First-principles data

crystal, space group, case, theory, remark, result
amorphous In-Ga-Zn oxide (In:Ga:Zn = 4:2:3), -, "O atom (bonded to 1 In and 2 Ga; 3.06 Å from the defect) at an O vacancy holding one H (charge +1; as H on metal; the missing O was bonded to 2 In and 1 Zn; nearest metals In at 2.0 Å, Zn at 2.1 Å, In at 2.1 Å, Ga at 3.5 Å and In at 3.5 Å)", HSE06 on r2SCAN geometries, such values missed their lab check; a learned potential made the glass, electric quadrupole coupling constant C_Q of the O-17 nucleus 5.74 MHz
β-Ga2O3, No. 12, "O self-interstitial neighboring interstitial H, most favourable atomic arrangement for each defect charge", HSE06 hybrid DFT, not checked against measurements, "defect level E(+1/-1) − E_v, hydrostatic strain with ΔV/V₀ = -1.5% 2.597 eV; defect level E(+1/-1) − E_v, hydrostatic strain with ΔV/V₀ = +1.5% 2.510 eV; Fermi level above E_V at which the stable charge state changes between +1 and -1, with -2% biaxial strain in the (001) plane 2.640 eV; Fermi level above E_V at which the stable charge state changes between +1 and -1, with +2% biaxial strain in the (001) plane 2.367 eV; (+1/-1) charge transition level above the VBM at -1% strain under uniaxial stress along [100] 2.579 eV; (+1/-1) charge transition level above the VBM at +1% strain under uniaxial stress along [100] 2.528 eV"
Ga-substituted wurtzite Al0.75Sc0.25N (8.33% cation-site substitution), -, "(0001)-oriented film at -3% biaxial strain, single Al32Sc12Ga4N48 special quasirandom structure", r2SCAN+rVV10, -, mean basal-plane Born effective charge of Al (⊥ c) 2.60 e; mean Born dynamical charge of Al along [0001] or [001] (c axis) 2.71 e; mean basal-plane Born effective charge of Ga (⊥ c) 2.60 e; mean Born dynamical charge of Ga along [0001] or [001] (c axis) 2.71 e; mean basal-plane Born effective charge of Sc (⊥ c) 3.05 e; mean Born dynamical charge of Sc along [0001] or [001] (c axis) 3.15 e
vacant O site in low-density amorphous InGaZnO4 (mass density 5.53 g/cm³), -, -, HSE06 + transition-state theory with r2SCAN prefactors, a learned potential made the glass; not checked against measurements, "standard deviation over samples of the activation energy of the defect's diffusivity at charge +2, 100 to 400 °C 0.16 eV"
free pair of neutral argon and lutetium atoms, -, lowest of the calculated electronic states, scalar-relativistic r2SCAN, -, gap from the lowest to the next electron configuration found with the atoms 0.35 Å apart 0.03 eV; gap from the lowest to the next electron configuration found with the atoms 0.4 Å apart 0.97 eV; gap from the lowest to the next electron configuration found with the atoms 0.9 Å apart 0.06 eV; gap from the lowest to the next electron configuration found with the atoms 1 Å apart 0.42 eV; gap from the lowest to the next electron configuration found with the atoms 1.1 Å apart 0.59 eV; gap from the lowest to the next electron configuration found with the atoms 1.2 Å apart 0.46 eV
the reaction HBr* → Br* + H* on Al/Sc-terminated Al3Sc(111), -, -, optB88-vdW//rev-vdW-DF2, the same calculation in rev-vdW-DF2 missed its lab check; the saddle is mainly another motion than the bond's breaking, activation energy (E_a) relative to the adsorbed reactant state 0.03 eV; transition-state energy relative to the gas-phase reactant -0.41 eV
beta-Si3N4, -, "interstitial Ti, charge +2, spin 1, about S6 symmetry, nucleus: Ti with 6 N at 2.39 Å, part of the defect and with the most spin", DD-PBE0 on HSE06 geometries, "transition-metal guests' couplings missed their lab check; much of the isotropic part may be the PAW potential's error; the orbital term is left out, and may be large", ⁴⁷Ti isotropic hyperfine coupling constant 38.7 MHz
"the aqueous conversion of [WO2(C2O4)(OH)2]²⁻ (distorted octahedral, singlet, ligand bound by 2 carboxyl O) to [WO3(C2O4)]²⁻ (trigonal bipyramidal, singlet, ligand bound by 2 carboxyl O)", -, "balanced by liquid water; ligand, in any protonation state: oxalate", PBE0-D3(BJ)/SMD//B3LYP-D4 with no outer waters, not checked against measurements, "standard Gibbs energy change (ΔG°, 25 °C) 6.1 kJ/mol"
clean TiN(100), -, "reaction Mo(cht)(CO)3 → Mo(cht)(CO)2* + CO* (Mo(cht)(CO)3 = tricarbonyl(cycloheptatriene)molybdenum), at a gas pressure of 10 Pa, in a 1.16 nm² simulation cell", transition-state theory on optB88-vdW//r2SCAN+rVV10, "r2SCAN+rVV10 missed its lab check on sticking probabilities; the adsorbed molecule has a nearly broken bond; the product can fall back, so it assumes a further step that takes 1 s", "log10 of the site-normalised net rate (s⁻¹) at 150 °C, parallel reactions not considered -2.4; log10 of the site-normalised net rate (s⁻¹) at 250 °C, parallel reactions not considered 0.4; log10 of the site-normalised net rate (s⁻¹) at 350 °C, parallel reactions not considered 2.1; log10 of the site-normalised net rate (s⁻¹) at 450 °C, parallel reactions not considered 1.2"
gaseous MoF2Cl3, -, name: trichlorodifluoromolybdenum, B2GP-PLYP-D3(BJ)//ωB97X-D3(BJ), not checked against measurements, vertical ionization energy 9.38 eV; adiabatic IP 9.12 eV; VEA 3.38 eV; adiabatic electron affinity EA_ad 3.84 eV; vertical detachment energy of the anion 4.11 eV
Na atom inserted into amorphous InGaZnO4, -, midgap Fermi level, r2SCAN meta-GGA, not checked against measurements; a learned potential made the glass, q of the most stable charge state 1 e
HCO adsorbed on (CH3)3CN-precovered Mo(110) with 1.7 (CH3)3CN per nm², -, surface cell area 1.75 nm², r2SCAN+rVV10//rev-vdW-DF2, the same calculation in rev-vdW-DF2 missed its lab check on clean surfaces; the clean surface's cell may differ in width, change in adsorption energy relative to the clean surface (positive = weaker binding) -0.10 eV
"hydroxylated α-cristobalite SiO2(101) (single silanols, 4.9 OH/nm²)", -, "C atom (in C8H20MoN3; bonded to 3 H and C; one of 6 alike) of the adsorbed product of the step O-Mo(NtBu)2(NMe2)* + NH3 → O-Mo(NtBu)2(NH2)* + HNMe2 (earlier: Mo(NtBu)2(NMe2)2 binds at O-H and loses NMe2 as HNMe2), surface coverage 0.61 nm⁻²", HSE06 ΔSCF on r2SCAN+rVV10 geometries, not checked against measurements; the product may have lower forms, core-level C 1s binding-energy shift (relative to C bonded to 3 H and C in gaseous Mo(NtBu)2(NMe2)2) 0.31 eV
W segregated at the Σ9 (221)[1-10] symmetric tilt grain boundary in fcc Cu, -, "replacing copper 0.5 Å from the grain-boundary plane, one solute atom for every 0.77 nm²", r2SCAN meta-GGA, this method missed its lab check, "solute segregation energy, referenced to a substitutional site in bulk Cu (negative values favour segregation) 0.22 eV"
rhenium occupying one molybdenum site in a single layer of 2H-MoS2 in vacuum with both in-plane lattice constants expanded by 4%, -, -, HSE06 hybrid DFT, depends on the cell's size; a hybrid suits the metal reservoir poorly; not checked against measurements, "uncharged-defect formation energy (μ_Re from hcp Re, μ_Mo from bcc Mo) 1.59 eV"
O vacancy with added 2 F near the interface of amorphous SiO2 on amorphous InGaZnO4 (model 2), -, "in the amorphous SiO2, 1.8 Å away from interface 2", HISS, one site in one model; shallow levels aren't counted, stable charge state q for any E_F in the a-InGaZnO4 gap 0.00 e
gas-phase reaction Ga(iBu)3 → GaH(iBu)2 + Me2C=CH2, -, -, ωB97M-V//PBE0-D3(BJ), this method missed its lab check, "ΔH‡ (298 K), one step 128.1 kJ/mol; single-step Gibbs free energy barrier at 298 K and 1 bar 131 kJ/mol; single-step Gibbs free energy barrier at 500 K and 1 bar 131 kJ/mol; single-step Gibbs free energy barrier at 700 K and 1 bar 130 kJ/mol"
Cu self-diffusion along the coincidence interface of Cu(111) with W(110), -, "near-coincidence match 10:8, rotated through 5.3°, W layer strained in plane by -0.3% and -2.3%", r2SCAN meta-GGA, this method missed its lab check; an idealized interface, "activation energy Q for diffusion parallel to [-101], incl. any defect formation 1.85 eV; activation energy Q for diffusion parallel to [1-21], incl. any defect formation 1.72 eV; activation energy in the easiest direction minus the bulk value -0.24 eV"
interstitial fluorine in an a-HfO2 stack contacted on both sides by Ti3AlC(001) electrodes, -, "interface 1, 1.7 Å from the electrode's surface plane, 7.2×10¹³ /cm²", GGA-PBEsol, one site in one model; not checked against measurements, "defect formation energy at the electrode Fermi level, referenced to F2 molecules -4.16 eV"
hydroxylated monoclinic ZrO2(-111) with 4.5 bridging OH nm⁻², -, "reaction Ru(dmbd)(CO)3 → Ru(dmbd)(CO)2* + CO (Ru(dmbd)(CO)3 = tricarbonyl(2,3-dimethylbutadiene)ruthenium), at a gas pressure of 10 Pa, in a 1.33 nm² simulation cell", transition-state theory on r2SCAN+rVV10, this method missed its lab check on sticking probabilities, "log10 of the site-normalised net rate (s⁻¹) at 150 °C, parallel reactions not considered -8.2; log10 of the site-normalised net rate (s⁻¹) at 250 °C, parallel reactions not considered -7.0; log10 of the site-normalised net rate (s⁻¹) at 350 °C, parallel reactions not considered -6.2; log10 of the site-normalised net rate (s⁻¹) at 450 °C, parallel reactions not considered -5.6"
asymmetric 27.8° grain boundary (2 -8 7)/(-10 4 1) (Σ13) in fluorite NiSi2, -, -, r2SCAN meta-GGA, -, "radius of the largest empty sphere, measured to the nearest nucleus 2.41 Å"
amorphous In-Ga-Zn oxide (In:Ga:Zn = 1:2:1), -, "Ga atom (bonded to 4 O at 1.79 to 1.91 Å) (the lower in coupling of 2 such), defect-free, quenched sample 4", r2SCAN with semicore states, "such values missed their lab check; a learned potential made the glass; the sign means little, as η is near 1", ⁷¹Ga QCC (C_Q) -30.6 MHz
an O vacancy with added F near the interface of amorphous HfO2 on amorphous In3GaZn2O8, -, 0.8 Å into the amorphous HfO2 from interface 1, HISS, one site in one model; the defect moves or rebonds away from this site; a lower structure may be missing; not checked against measurements, "E_reaction (passivation, F2 reservoir) at E_F = E_midgap of amorphous In3GaZn2O8, negative for exothermic -2.88 eV; passivation reaction energy at the midgap Fermi level of amorphous In3GaZn2O8, HF consumed and 1/2 H2 formed (negative if exothermic) 0.16 eV"
clean (001) surface of silicon with 2×1 periodicity, -, "reaction BH3(g) → BH2* + H* (dissociative adsorption; BH2 goes to the Ge atom and H to the Si atom) at the two atoms of one dimer (bare Si and bare Ge), 2.36 nm² surface cell", r2SCAN+rVV10, -, "R(B-Ge) in the transition-state geometry, new bond 2.01 Å; R(H-Si) in the transition-state geometry, new bond 1.52 Å; d(B–H) at the TS (bond cleaved) 1.95 Å; minimum possible magnitude of the imaginary frequency at the saddle point 308 cm⁻¹"
amorphous hydrogenated silicon nitride (SiN:H) with 20 atomic percent hydrogen (simulation cell Si44N62H26), -, "reaction Si-H + H2S → Si-SH + H2 of one molecule with one Si-H bond, one typical site, r(Si–H) = 1.48 Å, CN of attacked Si = 1 H + 3 N, CN of leaving H = 1 Si", rev-vdW-DF2 on r2SCAN+rVV10 geometries, "barely checked against measurements; the glass is a bond-switching model; probably about 0.2 eV too low, to judge by coupled cluster on molecules", transition-state energy relative to the gas-phase molecule and pristine glass 1.90 eV; energy barrier relative to the most stable pre-reaction complex at the bond 1.31 eV
fully strained (unrelaxed in-plane) epitaxial Pd layer on Ir(111), -, 2-layer film, r2SCAN+rVV10, -, "work function (WF) 5.32 eV; nearest-neighbour distance between first-layer atoms and substrate Ir atoms 2.73 Å; net atomic charge from Bader analysis, per first-layer atom 0.04 e; surface-layer spin moment per atom, magnitude, from Hirshfeld analysis 0.00 μB; d-band centre of the outermost atomic layer, referenced to the Fermi energy -1.93 eV"
clean (0001) surface of ruthenium, -, "benzenethiol adsorbed, 1.01 nm² supercell", optB88-vdW//r2SCAN+rVV10, not checked against measurements, "adsorption energy for molecular (undissociated) adsorption, negative if favorable -2.77 eV"
DB_Si (Si2O back-bond configuration) with added F near the Al2O3/Si(001) interface, -, "in the silicon layer, 0.6 Å away from interface 2 with Al2O3, bottom (001) face", HISS, "one site in one model; the site was built around H, so may be tight; a lower structure may be missing; not checked against measurements", "ΔE_rxn for passivation (ref. molecular F2, E_F at Si midgap, neg. = exothermic) -5.54 eV; ΔE_rxn for passivation (HF in, 1/2 H2 out, E_F at Si midgap, neg. = exothermic) -2.50 eV"
gas-phase reaction GeH4 + HI → GeH3I + H2, -, -, ωB97M-V//ωB97X-D3(BJ), -, heat of reaction ΔH at 298 K -60.9 kJ/mol; ΔG of reaction at 100 °C and 1 bar -57.3 kJ/mol; ΔG of reaction at 200 °C and 1 bar -56.7 kJ/mol; ΔG of reaction at 300 °C and 1 bar -56.3 kJ/mol; ΔG of reaction at 400 °C and 1 bar -56.1 kJ/mol
Hf0.5Zr0.5O2:Ti (6.25 cat%) in the monoclinic P21/c phase, -, "in-plane lattice fixed to the polar phase's (111) plane at 0% biaxial strain, most stable orientation of this phase, one Hf15Zr15Ti2O64 special quasirandom structure", GGA-PBEsol, not checked against measurements; the monoclinic phase is strongly distorted, "min(a_pc, b_pc, c_pc) 5.052 Å; intermediate pseudo-cubic cell parameter 5.156 Å; longest pseudocubic lattice constant 5.382 Å"
one adsorbed Ag atom on an Pt(111) substrate, -, -, GGA-PBEsol, the same calculation in r2SCAN+rVV10 missed its lab check on barriers, lowest hopping diffusion barrier 0.132 eV
am-In2O3, -, "O atom (bonded to 4 In; 3.69 Å from the defect) at interstitial H (charge -1; as H on metal; nearest metals In at 1.8 Å, In at 2.0 Å, In at 2.2 Å, In at 3.0 Å and In at 3.4 Å)", r2SCAN meta-GGA, "not checked against measurements; a learned potential made the glass; usually not the lowest form at this charge; includes a lasting rearrangement of the glass; without the cell's charged background, about 0.2 eV higher per unit of positive charge; with the core hole its sign may differ", initial-state O 1s core-level binding energy shift relative to the O average in the defect-free film 0.11 eV; initial-state O 1s core-level binding energy shift relative to the same atom in the defect-free structure -0.02 eV